[PET-OMat-S (machine-learned potential)] sinoite (Si₂N₂O), (010) face, 5.5 Å thick film: surface energy = 2.03 J/m2
[PBE] HfTiO4 (P21/m), (010) surface, 7.3 Å film: surface energy = 0.48 J/m2
[PBEsol] Mg₂Si (110) (Fm3̄m, #225), 9.0 Å thick film (remark: doubtful: it includes the strain energy of another functional's geometry): surface energy = 0.86 J/m2
[PBEsol] Heusler Ni2MnSn (Fm-3m), (110) surface, 8.4 Å film: surface energy = 1.49 J/m2
[PBE] Ti2N (R-3m), (11-20) surface, 4.5 Å film (remark: doubtful: it includes the strain energy of another functional's geometry): surface energy = 2.62 J/m2
[LDA] Ta₂VN₃ (101̄1) (P6̄2m, #189), 9.6 Å thick film (remark: doubtful: it includes the strain energy of another functional's geometry): surface energy = 2.85 J/m2
[PET-OMat-S (machine-learned potential)] hcp Li (P63/mmc), (0001) surface, 15.0 Å film: surface energy = 0.45 J/m2
[PBE] Ta₂TiC₃ (001) (Immm, #71), 14.1 Å thick film: surface energy = 3.59 J/m2
[PET-OMat-S+D3(BJ) (machine-learned potential)] corundum-type Rh₂O₃ (0001), 9.3 Å thick film: surface energy = 1.66 J/m2
[RPBE] C54 TiSi₂ (010), 10.2 Å thick film (remark: doubtful: it includes the strain energy of another functional's geometry): surface energy = 1.72 J/m2
[PBEsol] Th₂Al (101) (I4/mcm, #140), 9.0 Å thick film: surface energy = 1.40 J/m2
[PBEsol] MnP-type NiSi (100), 10.3 Å thick film (remark: doubtful: it includes the strain energy of another functional's geometry): surface energy = 2.42 J/m2